Compound, Symmetry, Method, Enthalpy of formation [eV/atom], experimental value
Sn2S3, P-3m1, optB86b-vdW, -0.43, "Sn2S3 (orthorhombic, Pnma): formation enthalpy -263.6 kJ/mol (298 K)"
orthorhombic Ba2ZnSe3, "Pnma, orthorhombic", r²SCAN+rVV10, -1.89, -
rhombohedral CdSnF6, "R-3, rhombohedral", r2SCAN, -2.65, -
tetragonal LaAuAl3, "I4mm, tetragonal", r2SCAN, -0.72, -
SrLaMnNbO6, Pc, r2SCAN, -3.10, -
Ca3Ti5O12, Ia-3d, r2SCAN, -3.35, -
monoclinic La7Rh5, "C2/m, monoclinic", r2SCAN, -0.70, -
trigonal LBGO (LaGeBO5), "P31, trigonal", r2SCAN, -2.78, -